DFT results

Compound  Space group  System  Functional  Remark  Result
near-interface V_O–F defect in the o-HfO$_2$(100)/a-SiO$_2$ stack  -  depth into orthorhombic HfO$_2$ from interface 1: 0.7 Å  TASK  one site in one model; the same calculation in HSE06 missed its lab check  thermodynamic transition level (+1/-1) with respect to the valence band maximum of orthorhombic HfO$_2$ 5.44 eV
HfO$_2$(001) (monoclinic, hydroxylated, bridging OH at 7.6 nm⁻²)  -  F atom (bonded to 2 Hf of the surface) of reacted XeF2 (split into Xe (with no bond to the surface) and 2 × F (on Hf)), 0.95 nm⁻² coverage  HSE06 ΔSCF on r²SCAN+rVV10 geometries  not checked against measurements; other products may be lower  F 1s binding energy shift relative to F bonded to Xe in gas-phase XeF$_2$ -0.80 eV
β-Ga2O3  C2/m  Li on Ga's site next to Si on Ga's site, charge 0, spin 1/2, on the Ga site with 4 O at a mean 1.84 Å and the Ga site with 4 O at a mean 1.84 Å, about C1 symmetry, nucleus: Ga with 6 O at 1.93 to 2.08 Å, 2.01 Å from the atom with the most spin  DD-PBE0 on HSE06 geometries  the isotropic part lacks core polarization  A$_{iso}$(⁶⁹Ga) -57.9 MHz; axial hyperfine coupling constant b of ⁶⁹Ga (with A∥ = a + 2b) -0.55 MHz
SrTiO$_3$ in the perovskite structure with 6 Ca and 6 Hf substituting for Sr and Ti, respectively, per 8 f.u.  -  single quasirandom supercell with P1 symmetry at zero stress, pseudocubic axes a, b, c from shortest to longest  PBEsol  not checked against measurements; the perovskite cell's tilts and polarity may come from its cation order; omits the quantum motion that keeps real SrTiO3 non-polar; includes local shifts around the defects  mean polar off-centring of titanium along the a axis 0.041 Å; mean Ti polar displacement along the b axis 0.032 Å; average polar displacement of Ti along c 0.130 Å